DFT results

Task: estimate the SevenNet-0 (machine-learned potential) result for Ba2SrSc4O9 (barium strontium scandium oxide) in R-3m.
Answer: formation energy per atom -3.26 eV/atom

Task: estimate the DFT-LDA result for CsRbSbF5 in Amm2 (remark: doubtful: it includes the strain energy of another functional's geometry).
Answer: formation energy per atom -2.81 eV/atom

Q: What does GGA-PBEsol give for the V-Mo compound VMo3 in Fm-3m?
A: The formation energy per atom is -0.10 eV/atom.

Task: estimate the r2SCAN+rVV10 result for NiAsTe in Pmn2_1.
Answer: formation energy per atom -0.22 eV/atom

Task: estimate the DFT-LDA result for ZnSnN2 (zinc tin nitride) in R-3m (remark: doubtful: it includes the strain energy of another functional's geometry).
Answer: formation energy per atom 0.01 eV/atom

Task: estimate the HSE06 hybrid DFT result for the Mo-Ir-Ni compound Mo2IrNi in Pmmm (remark: doubtful: it includes the strain energy of another functional's geometry).
Answer: formation energy per atom -0.10 eV/atom

Q: What does PET-OMat-S (machine-learned potential) give for ZnN6 (zinc nitride) in C2?
A: The formation energy per atom is 0.29 eV/atom.
Measurements on ZnN6 (phase not stated) find a formation enthalpy of 52 kcal/mol (298.15 K).

Task: estimate the r2SCAN meta-GGA result for the La-Cu-Ga compound LaCu2Ga3 in P6/mmm.
Answer: formation energy per atom -0.47 eV/atom

Task: estimate the MACE-MPA-0 (machine-learned potential) result for BaBi2Al2O7 (barium bismuth aluminum oxide) in R32.
Answer: formation energy per atom -2.38 eV/atom

Task: estimate the HSE06 hybrid DFT result for Hf3ZrCN3 in Pm-3m.
Answer: formation energy per atom -1.75 eV/atom

Q: What does MS0 give for the Zr-Zn-In compound ZrZnIn in P6_3/mmc?
A: The formation energy per atom is -0.22 eV/atom.

Q: What does SG4 give for BaSrBiInS5 in Cmc2_1?
A: The formation energy per atom is -1.22 eV/atom.

Task: estimate the HSE06 hybrid DFT result for the Rh-Fe-Al compound Rh2FeAl in P4/mmm.
Answer: formation energy per atom -0.96 eV/atom

Task: estimate the r2SCAN+rVV10 result for InAl6P4Sb3 in Cm.
Answer: formation energy per atom -0.42 eV/atom

Q: What does AM05 give for Y4VP2Se in P2/m (remark: doubtful: it includes the strain energy of another functional's geometry)?
A: The formation energy per atom is -0.95 eV/atom.

Task: estimate the RPA@r2SCAN result for TiSiC2 in Pmc21.
Answer: formation energy per atom -0.15 eV/atom

Q: What does MS1 give for the Ca-Ni-Al compound CaNi2Al in R-3m?
A: The formation energy per atom is -0.33 eV/atom.

Task: estimate the HSE06 hybrid DFT result for the Gd-Pt-Al compound GdPt5Al2 in I4/mmm.
Answer: formation energy per atom -1.22 eV/atom

Q: What does optB86b-vdW give for Te4AsP3Se2 in Cm?
A: The formation energy per atom is 0.05 eV/atom.

Q: What does r2SCAN meta-GGA give for the Hf-Ir compound HfIr in P4/mmm?
A: The formation energy per atom is -0.95 eV/atom.
Experimentally, HfIr (phase not stated) has a formation enthalpy of -196.1 kJ/mol (crystal structure not reported).

Q: What does AM05 give for PbCd5Se6 (lead cadmium selenide) in R3?
A: The formation energy per atom is -0.52 eV/atom.

Task: estimate the r2SCAN meta-GGA result for BaSrZnAsSb in Pm.
Answer: formation energy per atom -1.07 eV/atom

Task: estimate the TM result for BaZnInSn in R3m (remark: doubtful: it includes the strain energy of another functional's geometry).
Answer: formation energy per atom -0.32 eV/atom

Q: What does MACE-MPA-0 (machine-learned potential) give for Pt2CuSi (platinum copper silicide) in P4/mmm?
A: The formation energy per atom is -0.36 eV/atom.

Task: estimate the r2SCAN+SOC result for Y2AlC (yttrium aluminum carbide) in R-3m.
Answer: formation energy per atom -0.39 eV/atom

Q: What does BLYP give for the La-Ir-Pt compound LaIrPt in Imma (remark: doubtful: it includes the strain energy of another functional's geometry)?
A: The formation energy per atom is -0.91 eV/atom.

Q: What does WC give for the Sc-Pt-Zn compound ScPt6Zn in P4/mmm (remark: doubtful: it includes the strain energy of another functional's geometry)?
A: The formation energy per atom is -0.75 eV/atom.

Task: estimate the r2SCAN+D3(BJ)-ATM+SOC result for ordered TaGe0.5Si1.5 in P4/nmm.
Answer: formation energy per atom -0.34 eV/atom

Q: What does DFT-LDA give for ordered Ga0.4Al0.6N in Imm2?
A: The formation energy per atom is -1.28 eV/atom.

Q: What does DFT-LDA give for NiCuAs (nickel copper arsenide) in P4/nmm (remark: doubtful: it includes the strain energy of another functional's geometry)?
A: The formation energy per atom is -0.16 eV/atom.

Task: estimate the TM result for A15 Ta3Si in Pm-3n.
Answer: formation energy per atom -0.34 eV/atom
In experiments on Ta3Si (P42/n), the formation enthalpy is -36.9 kcal/mol (298 K).

Q: What does GGA-PBEsol give for LiC (lithium carbide) in Immm?
A: The formation energy per atom is 0.05 eV/atom.
In experiments on LiC (Immm), the formation enthalpy is -59.5 kJ/mol for Li2C2, or -0.154 eV/atom (orthorhombic, 298.15 K).